Cd on amorphous SiO2 / r2SCAN meta-GGA (remark: a learned potential made the glass) / effective work function 3.81 eV / work function of the parted electrode 3.89 eV / unrelaxed work of separation 0.148 J/m²
a-Al2O3 covered by Au3Al / r2SCAN meta-GGA (remark: a learned potential made the glass; this method failed a lab check: effective work function on HfO₂) / effective work function 4.35 eV
TaSi on amorphous Al2O3 / r2SCAN meta-GGA (remark: a learned potential made the glass; this method failed a lab check: effective work function on HfO₂) / effective work function 4.09 eV
a-HfSiO4 covered by MgSc / r2SCAN meta-GGA (remark: a learned potential made the glass; this method failed a lab check: effective work function on HfO₂) / effective work function 3.73 eV
a-HfSiO4 covered by Al3Ca / r2SCAN meta-GGA (remark: a learned potential made the glass; this method failed a lab check: effective work function on HfO₂) / effective work function 3.58 eV
a-HfO2 covered by Pt3Ni / r2SCAN meta-GGA (remark: a learned potential made the glass; this method failed a lab check: effective work function on HfO₂) / effective work function 4.97 eV
a-SiO2 covered by BaSn / r2SCAN meta-GGA (remark: a learned potential made the glass) / effective work function 2.86 eV / work function of the parted electrode 2.32 eV / unrelaxed work of separation 1.64 J/m²
FeIr on amorphous Al2O3 / r2SCAN meta-GGA (remark: a learned potential made the glass; this method failed a lab check: effective work function on HfO₂) / effective work function 4.79 eV
a-Al2O3 covered by AlFe / r2SCAN meta-GGA (remark: a learned potential made the glass; this method failed a lab check: effective work function on HfO₂) / effective work function 3.64 eV
Be3Hf on amorphous ZrO2 / r2SCAN meta-GGA (remark: a learned potential made the glass; this method failed a lab check: effective work function on HfO₂) / effective work function 3.67 eV
a-HfO2 covered by Pt3Ta / r2SCAN meta-GGA (remark: a learned potential made the glass; this method failed a lab check: effective work function on HfO₂) / effective work function 4.53 eV
a-ZrO2 covered by PtRe / r2SCAN meta-GGA (remark: a learned potential made the glass; this method failed a lab check: effective work function on HfO₂) / effective work function 4.60 eV